Calculated properties

## Ge$_5$Sn (P$\bar{3}$m1)
r²SCAN+SOC results
remark: doubtful
N(E) within ~0.4 eV of E$_F$: 0.106 states/eV per atom